Crystal	Space group	Case	Theory	Remark	Quadrupole coupling eQVzz/h of ²⁵Mg [MHz]	Net spin on the atom (in its Voronoi cell) [electrons]
MgO	Fm-3m	interstitial H next to interstitial H, charge +1, spin 1/2, about D2h symmetry, nucleus: Mg with 6 O at 2.06 to 2.14 Å and 1 H at 2.31 Å, 2.14 Å from the atom with the most spin, mean of 4 alike	DD-PBE0 on HSE06 geometries	this charge is never the stable one	1.64	-0.002